MgCo2Mn2O8 (Imm2) by r²SCAN+U => bulk modulus 160 GPa
BaRu2Ge2 (I4/mmm) by r²SCAN => volume 21 Å^3/atom
NaIn7Nb8F48 (R-3) by r²SCAN => net spin moment 0.0 μB/atom
RaSr7Cu16Si8Se32 (I222), (010) facet by r²SCAN => γ_surf 0.2 J m-2
Zr2TaFe8Al (R3m) by r²SCAN => mass per unit volume 8.32 g/cm³, decomposition energy (negative if stable) 32 meV atom⁻¹, cohesive energy of the solid 5.19 eV/atom, electronic DOS g(E_F) 0.54 per eV per atom
zirconium monotelluride (P-6m2), (21-31) facet by RPBE => RPBE ΔE_ads(*H) -0.78 eV, RPBE E_ad(OOH) 2.162 eV, RPBE adsorption energy of H relative to that of OOH -2.94 eV
Fe5Co6Ga (Immm) by OFR2 => formation energy per atom -0.2 eV/atom
CsLaCdTe3 (Cmcm) by HSE => theoretical minimum vertical gap between the valence and conduction bands 2.45 eV
Sr2Cu5Al5 (Cmmm) by r²SCAN => rigidity modulus 52 GPa, Young modulus 130 GPa
zirconium silicon selenide (P4/nmm), (001) facet by learned potential, on a structure that it relaxed and DFT didn't => MLIP adsorption energy of H (MLIP-relaxed structure, no DFT relaxation) 0.83 eV
Pd5Cu2Al (Pbam) by r²SCAN => rigidity modulus 57 GPa, Young modulus 154 GPa
GeO (P212121) by r²SCAN+rVV10 => mass per unit volume 4.95 g/cm³, decomposition energy (negative if stable) 212 meV atom⁻¹, cohesive energy of the solid 4.67 eV/atom
Fe5O7 (Cm) by r²SCAN+U => volume 10 Å^3/atom
Cd2Mn3O8 (C2/m), (100) facet by r²SCAN (remark: on (100), C next to Cd, H to O) => r2SCAN energy of CH4 fragments coadsorbed on neighboring sites 0.25 eV
ordered Mg0.5Hg0.5Te (R3m) by r²SCAN+rVV10 => net spin moment 0.0 μB/atom
Bi15Sc16OsO48 (P1) by r²SCAN => formation energy per atom -2.5 eV/atom
Sm2Se2S (Pnma) by r²SCAN+rVV10 => volume 24 Å^3/atom
TmRuSn2 (Cmcm) by r²SCAN => volume 21 Å^3/atom
Pd8Ag (I4/mmm), (301) facet by r²SCAN => γ_surf 1.5 J m-2
Ca3Os4Ge4 (I-43m) by r²SCAN => volume 20 Å^3/atom
AsSe2 (C2) by r²SCAN+rVV10 => volume 26 Å^3/atom
SrPbO2 (P21/m) by HSE => theoretical electronic band gap 3.2 eV
K4CS4 (P-43m), without spin polarization by HSEsol => theoretical minimum vertical gap between the valence and conduction bands 2.71 eV, mass per unit volume 2.10 g/cm³
scandium orthovanadate (P2/c), elements: metals by HSE => formation energy E_f of the most favorable swap defect between two different elements 1.89 eV
TmPtGa (Pnma), (101) facet by RPBE => RPBE E_ads(N2, molecular) -0.25 eV
corundum-type In2O3 (R-3c) by r²SCANh => theoretical minimum vertical gap between the valence and conduction bands 2.68 eV, theoretical E_g^SOC 2.68 eV, mass per unit volume 7.31 g/cm³, decomposition energy (negative if stable) 21 meV atom⁻¹; vs experiment: optical gap = 3.7 eV (corundum (α)), density = 7.3115 g/cm³ (α, corundum); In2O3 (Ia-3): band gap = 2.7 eV
Ca2Pd3Ge (R-3m) by r²SCAN => volume 19 Å^3/atom
CaNi2Zn3 (P6/mmm) by r²SCAN+rVV10 => bulk modulus 102 GPa
iridium disulphide (Pnma) by HSE => theoretical minimum vertical gap between the valence and conduction bands 1.18 eV, theoretical E_g^SOC 1.10 eV; vs experiment: optical gap = 0.9 eV (300 K, direct)
CaMg2Pt (Cmcm) by r²SCAN => mass per unit volume 5.20 g/cm³, decomposition energy (negative if stable) -9 meV atom⁻¹, cohesive energy of the solid 3.47 eV/atom, electronic DOS g(E_F) 0.55 per eV per atom
Ba2Rh2Sn (Immm) by r²SCAN => volume 27 Å^3/atom
La3Al5O12 (Ia-3d), (110) surface by r²SCAN => VBM depth below vacuum 6.1 eV